According to rVV10, AgHS (space group Aem2) (remark: without LO-TO splitting) has a highest optical phonon frequency at Γ of 2409 cm-1. At the LDA level, Na3TeF (space group Pm-3m) (+1.2% uniaxial strain along [111]) shows a calculated lowest direct bandgap of 2.212 eV. According to SevenNet-l3i5+D3(BJ) (machine-learned potential), Al3B3As4Sb2 (space group P3m1) has an average volume per atom of 19.1 A^3/atom. According to HSE06+D3(BJ), palladium nickel telluride (PdNiTe4) (space group P2/m) has an average volume per atom of 21.9 A^3/atom. At the r2SCAN level, cesium rubidium thallium chloride (CsRb2TlCl4) (space group I4/mmm) shows a formation energy from the elements of -1.96 eV atom⁻¹. According to HSE06, CdZn2STe2 (space group I-4m2) (uniaxial [001] strain of +3%, laterally clamped) has a minimum optical phonon frequency ω_min at the Γ point (imaginary modes negative) of 43.47 cm-1. According to PBEsol, cubic titanium carbide has a resistivity ρ at 300 K of 12.5 μΩ·cm. As measured, TiC (Fm-3m) has a resistivity of 52 μΩ cm. According to PET-OMAD-S (machine-learned potential), ZrAgGa2 (space group P4/mmm) (remark: without LO-TO splitting) has a highest optical phonon frequency at Γ of 218 cm-1. According to HSE06, ordered In0.2Ga0.8P0.4As0.6 (space group R3m) (P = 1 GPa) has a volumetric change of -1.306 %. At the HISS+SOC level, hafnium palladium nickel germanide (HfPdNi2Ge2) (space group P4mm) (ε_biax = +3% in the (001) plane, all other strains zero) shows a near-Fermi-level density of states (DOS, window half-width ≈ 0.2 eV) of 0.597 states/eV per atom. At the PET-OMAD-S (machine-learned potential) level, ZrNbCN (space group P4/mmm) (remark: without LO-TO splitting) shows a highest optical phonon frequency at Γ of 573 cm-1. At the MACE-MPA-0+D3(BJ) (machine-learned potential) level, dehydroxylated pyrophyllite (Al2Si4O11) (space group P-1) (remark: without LO-TO splitting) shows a highest optical phonon frequency at Γ of 1100 cm-1. According to r2SCAN, LaSc2Al3 (space group P4/mmm) has a (ρλ)_c of 45.19 10⁻¹⁶ Ω m². At the PBEsol level, Sr2SeH2 (space group I4/mmm) (+2.25% shear strain between [110] and [001]) shows a minimum optical phonon frequency ω_min at the Γ point (imaginary modes negative) of 96.37 cm-1, a relative permittivity εr (electronic contribution, averaged over directions) of 5.237 and a long-wavelength index of refraction (isotropic average) of 2.288. At the BLYP level, RhAuAg4 intermetallic (space group Pmmm) shows a calculated bandgap energy of 0.00 eV. At the HSE06 level, RhZnAl4 intermetallic (space group I4_1/amd) shows a calculated bandgap energy of 0.00 eV.